{"formula": "a-Ga2O3", "case": "Ga atom (bonded to 4 O; 3.25 Å from the defect) at an O vacancy holding two H (charge +2; as one H on metal and a hydroxyl; the missing O was bonded to 3 Ga; nearest metals Ga at 1.8 Å, Ga at 1.8 Å, Ga at 2.3 Å, Ga at 2.9 Å and Ga at 3.3 Å)", "xc": "LAK on r²SCAN geometries", "remark": "such values missed their lab check; a learned potential made the glass", "quadrupole coupling C_Q of ⁷¹Ga [MHz]": -13.2}
{"formula": "non-crystalline In–Ga–Zn oxide with [In]:[Ga]:[Zn] = 1:4:1", "case": "Ga atom (bonded to 5 O; 3.65 Å from the defect) at an O vacancy (charge 0; the missing O was bonded to 3 Ga; nearest metals Ga at 1.5 Å, Ga at 1.7 Å, Ga at 2.5 Å, Ga at 3.3 Å and Ga at 3.5 Å)", "xc": "HSE06 on r²SCAN geometries", "remark": "such values missed their lab check; a learned potential made the glass", "quadrupole coupling C_Q of ⁷¹Ga [MHz]": -16.3}
{"formula": "gallium zinc oxide (amorphous, 5 Ga per 1 Zn)", "case": "Ga atom (bonded to 5 O at 1.85 to 2.22 Å), defect-free quenched configuration #5", "xc": "r2SCAN", "remark": "such values missed their lab check; a learned potential made the glass", "quadrupole coupling C_Q of ⁷¹Ga [MHz]": 22.4, "field-gradient asymmetry η": 0.70}
{"formula": "a-InGaZnO4", "case": "Ga atom (bonded to 4 O; 3.91 Å from the defect) at an O vacancy with one H 3.4 Å away (charge -1; as H on metal; the missing O was bonded to 3 In and 1 Ga; the metals nearest to the vacant site are Ga at 1.5 Å, Zn at 1.9 Å, Ga at 2.2 Å, Zn at 3.2 Å and Ga at 3.3 Å)", "xc": "LAK on r²SCAN geometries", "remark": "such values missed their lab check; a learned potential made the glass; metals trap two of the electrons, and in HSE06 such forms are almost never as stable as charge +1", "quadrupole coupling C_Q of ⁷¹Ga [MHz]": 21.4}
{"formula": "non-crystalline In–Ga–Zn oxide with [In]:[Ga]:[Zn] = 2:1:1", "case": "Ga atom (bonded to 5 O; 3.91 Å from the defect) at an O vacancy holding one H (charge +1; as H on metal; the missing O was bonded to 3 In and 1 Zn; nearest metals In at 2.0 Å, Zn at 2.0 Å, In at 2.3 Å, In at 2.4 Å and Ga at 3.2 Å)", "xc": "r2SCAN", "remark": "such values missed their lab check; a learned potential made the glass", "quadrupole coupling C_Q of ⁷¹Ga [MHz]": 14.2, "field-gradient asymmetry η": 0.49}
{"formula": "amorphous In-Ga oxide (In:Ga = 3:1)", "case": "Ga atom (neighbours O at 1.83, 1.84, 1.91 and 1.97 Å; nearest metal Ga at 3.17 Å; 2.04 Å from the defect) at an O vacancy (charge +2; the missing O was bonded to 3 In and 1 Ga; nearest metals Ga at 2.0 Å, In at 2.3 Å, In at 2.7 Å, In at 2.8 Å and In at 3.1 Å)", "xc": "r2SCAN", "remark": "such values missed their lab check; a learned potential made the glass", "quadrupole coupling C_Q of ⁷¹Ga [MHz]": 22.9, "field-gradient asymmetry η": 0.56}
{"formula": "indium gallium oxide (amorphous, 1 In per 2 Ga)", "case": "Ga atom (bonded to 4 O; 3.73 Å from the defect) at an O vacancy holding one H (charge +1; as H on metal; the missing O was bonded to 1 In and 2 Ga; nearest metals Ga at 1.8 Å, Ga at 1.9 Å, In at 2.1 Å, Ga at 3.0 Å and Ga at 3.3 Å)", "xc": "HSE06 on r²SCAN geometries", "remark": "such values missed their lab check; a learned potential made the glass", "quadrupole coupling C_Q of ⁷¹Ga [MHz]": 24.7}
{"formula": "non-crystalline In–Ga–Zn oxide with [In]:[Ga]:[Zn] = 1:3:2", "case": "Ga atom (bonded to 5 O; 2.30 Å from the defect) at an O vacancy holding two H (charge 0; as two H on metals; the missing O was bonded to 1 Ga and 3 Zn; nearest metals Zn at 1.7 Å, Zn at 2.0 Å, Ga at 2.3 Å, Zn at 2.9 Å and Ga at 3.2 Å)", "xc": "LAK on r²SCAN geometries", "remark": "such values missed their lab check; a learned potential made the glass", "quadrupole coupling C_Q of ⁷¹Ga [MHz]": 30.7}
{"formula": "indium gallium oxide (amorphous, 1 In per 1 Ga)", "case": "Ga atom (bonded to 4 O; 3.73 Å from the defect) at an O vacancy (charge +2; the missing O was bonded to 1 In and 2 Ga; nearest metals In at 2.4 Å, Ga at 2.9 Å, In at 3.3 Å, Ga at 3.4 Å and Ga at 3.5 Å)", "xc": "HSE06 on r²SCAN geometries", "remark": "such values missed their lab check; a learned potential made the glass; includes a lasting rearrangement of the glass", "quadrupole coupling C_Q of ⁷¹Ga [MHz]": 8.9}
{"formula": "indium gallium oxide (amorphous, 1 In per 5 Ga)", "case": "Ga atom (bonded to 4 O; 3.92 Å from the defect) at an O vacancy with one H 2.9 Å away (charge -1; as H on metal; the missing O was bonded to 4 Ga; the metals nearest to the vacant site are Ga at 1.4 Å, Ga at 1.5 Å, Ga at 2.4 Å, Ga at 3.5 Å and Ga at 3.8 Å)", "xc": "LAK on r²SCAN geometries", "remark": "such values missed their lab check; a learned potential made the glass; metals trap two of the electrons, and in HSE06 such forms are almost never as stable as charge +1", "quadrupole coupling C_Q of ⁷¹Ga [MHz]": 22.7}
{"formula": "non-crystalline In–Ga–Zn oxide with [In]:[Ga]:[Zn] = 2:3:1", "case": "Ga atom (bonded to 4 O; 3.16 Å from the defect) at interstitial H (charge +1; as a hydroxyl; nearest metals Ga at 2.5 Å, In at 2.6 Å, Ga at 2.7 Å, In at 2.9 Å and Ga at 2.9 Å)", "xc": "LAK on r²SCAN geometries", "remark": "such values missed their lab check; a learned potential made the glass", "quadrupole coupling C_Q of ⁷¹Ga [MHz]": 20.0}
{"formula": "amorphous Ga-Zn oxide (Ga:Zn = 2:1)", "case": "Ga atom (bonded to 4 O at 1.80 to 1.90 Å) (the higher in coupling of 2 such), defect-free, quenched sample 6", "xc": "HSE06 on r²SCAN geometries", "remark": "such values missed their lab check; a learned potential made the glass", "quadrupole coupling C_Q of ⁷¹Ga [MHz]": 24.7}